First-principles data

Task: estimate the r2SCAN meta-GGA result for the (0001) face of hexagonal phosphorus triiodide (PI3) (space group #173).
Answer: surface formation energy 0.04 J/m^2

Q: What does r²SCAN+rVV10 give for orthorhombic Ge2Bi5 (space group #53)?
A: The mass density is 8.62 g/cm³, the formation energy ΔEcp relative to the most competing phases is 49 meV/atom, the crystal binding energy relative to isolated atoms is 2.93 eV per atom and the DOS at EF is 0.09 per eV per atom.